RuAl [Pm-3m], free-standing 1.81 nm thick (111) film, 21 atomic layers, both faces Al-terminated, 300 K, current along [10-1] by PBEsol + non-self-consistent spin-orbit coupling on rescaled r²SCAN geometries (remark: not checked against measurements) -> ballistic Landauer conductance per width 18.0 G₀/nm, Sharvin conductance per unit cross section G_Sh/A 0.775 ×10¹⁵ S/m², conductance per unit cross section relative to bulk in the ballistic limit 0.580, electrical conductivity normalized to the bulk value for the same constant relaxation time 0.315
dimolybdenum nitride (Mo2N) [I41/amd, tetragonal], free-standing (001) slab, 0.79 nm thick,, 12 atomic layers, 300 K, current along the less conductive in-plane <100> axis by r2SCAN (remark: not checked against measurements) -> ballistic conductance per unit width for a Fermi level shift of -0.2 eV 6.85 G₀/nm, ballistic conductance per unit width for a Fermi level shift of -0.1 eV 5.44 G₀/nm, ballistic conductance per unit width for a Fermi level shift of +0.1 eV 3.87 G₀/nm, ballistic conductance per unit width for a Fermi level shift of +0.2 eV 4.93 G₀/nm
ruthenium monosilicide (RuSi) [Pm-3m, cubic], free-standing (111) slab, 1.77 nm thick,, 21 atomic layers, both faces Si-terminated, 300 K, current along [1-21] by RPBE on rescaled r²SCAN geometries (remark: not checked against measurements) -> ballistic Landauer conductance per width 10.4 G₀/nm, Sharvin conductance per unit cross section G_Sh/A 0.450 ×10¹⁵ S/m², conductance per unit cross section relative to bulk in the ballistic limit 1.01, electrical conductivity normalized to the bulk value for the same constant relaxation time 0.776
tantalum (Ta) [Im-3m, cubic], free-standing (110) slab, 1.17 nm thick,, 5 atomic layers, 300 K, current along [1-1-1] by RPBE on rescaled r²SCAN geometries (remark: not checked against measurements) -> ballistic Landauer conductance per width 18.6 G₀/nm, Sharvin conductance per unit cross section G_Sh/A 1.22 ×10¹⁵ S/m², conductance per unit cross section relative to bulk in the ballistic limit 0.723, electrical conductivity normalized to the bulk value for the same constant relaxation time 0.569